Calculated properties

When the gas-phase dissociative electron attachment e⁻ + NiCpH → NiH⁻ + Cp is calculated with PBE0-D3(BJ)//ωB97X-D3(BJ) (remark: not checked against measurements; a ground state's spin is unsure), the thermochemical threshold energy at 0 K is 2.35 eV. We ran r²SCAN-D4//ωB97X-D3(BJ) on the gas-phase dissociative electron attachment e⁻ + PHMe2 → PHMe⁻ + CH3 (remark: not checked against measurements) and found that its thermochemical threshold energy at 0 K is 2.05 eV. When the gas-phase reaction e + TiCl(OH) → OH⁺ + TiCl + 2e is calculated with ωB97M-V//ωB97X-D3(BJ) (remark: not checked against measurements), the thermochemical threshold energy at 0 K is 18.21 eV. When F⁻ production by DEA to gas-phase SnFBr<sub>2</sub> with SnBr<sub>2</sub> as the neutral fragment is calculated with CCSD(T)//ωB97X-D3(BJ) (remark: not checked against measurements), the thermochemical threshold energy at 0 K is -0.37 eV. We ran r²SCAN-D4//ωB97X-D3(BJ) on the gas-phase reaction e + VOCl<sub>2</sub> → VOCl + Cl⁺ + 2e (remark: not checked against measurements) and found that its thermochemical threshold energy at 0 K is 17.55 eV. When the gas-phase dissociative ionization e⁻ + HtBu-amd → (CH3)2CNC(CH3)NHC(CH3)3 + CH3⁺ + 2 e⁻ (parent molecule: N,N'-di-tert-butylacetamidine) is calculated with ωB97M-V//ωB97X-D3(BJ), the thermochemical threshold energy at 0 K is 12.89 eV. When the gas-phase ion-pair formation e⁻ + InMe2(SiH3) → InMe(SiH3)⁺ + CH3⁻ + e⁻ is calculated with PBE0-D3(BJ)//ωB97X-D3(BJ) (remark: not checked against measurements), the thermochemical threshold energy at 0 K is 8.55 eV. When the gas-phase ion-pair formation e⁻ + Mo(tBu)Cl5 → MoCl5⁻ + tBu⁺ + e⁻ is calculated with r²SCAN-D4//ωB97X-D3(BJ) (remark: not checked against measurements; the neutral has a lower form), the thermochemical threshold energy at 0 K is 3.03 eV. We ran ωB97M-V//ωB97X-D3(BJ) on the gas-phase ion-pair formation e⁻ + InEtCl2 → InCl2⁻ + C2H5⁺ + e⁻ (remark: not checked against measurements) and found that its thermochemical threshold energy at 0 K is 7.19 eV. When the gas-phase dissociative electron attachment e⁻ + IrOBr2 → IrOBr⁻ + Br is calculated with B2GP-PLYP-D3(BJ)//ωB97X-D3(BJ) (remark: not checked against measurements; includes a large, rough spin-orbit shift; a ground state's spin is unsure; spin-contaminated), the thermochemical threshold energy at 0 K is 0.17 eV. We ran ωB97M-V//ωB97X-D3(BJ) on the gas-phase dissociative ionization e⁻ + Y(OMe)2 → Y(OMe)⁺ + OCH3 + 2 e⁻ (remark: not checked against measurements) and found that its thermochemical threshold energy at 0 K is 10.31 eV. When the gas-phase reaction e + InHCl<sub>2</sub> → InHCl + Cl⁺ + 2e is calculated with CCSD(T)//ωB97X-D3(BJ) (remark: not checked against measurements), the thermochemical threshold energy at 0 K is 16.82 eV. When the gas-phase dissociative ionization e⁻ + Hf(OMe)4(AsH3) → Hf(OMe)4⁺ + AsH3 + 2 e⁻ is calculated with B2GP-PLYP-D3(BJ)//ωB97X-D3(BJ) (remark: not checked against measurements), the thermochemical threshold energy at 0 K is 9.34 eV. We ran PBE0-D3(BJ)//ωB97X-D3(BJ) on the gas-phase dissociative electron attachment e⁻ + SiCl2(NH2) → SiCl(NH2)⁻ + Cl (remark: not checked against measurements) and found that its thermochemical threshold energy at 0 K is 2.58 eV. We ran PBE0-D3(BJ)//ωB97X-D3(BJ) on ZrF<sub>3</sub>⁺ formation from gas-phase ZrHF<sub>3</sub> (e⁻ + ZrHF<sub>3</sub> → ZrF<sub>3</sub>⁺ + H + 2e⁻) (remark: not checked against measurements) and found that its thermochemical threshold energy at 0 K is 10.92 eV. When the gas-phase dipolar dissociation e⁻ + Te(SH) → Te⁺ + SH⁻ + e⁻ is calculated with PBE0-D3(BJ)//ωB97X-D3(BJ) (remark: not checked against measurements), the thermochemical threshold energy at 0 K is 9.19 eV.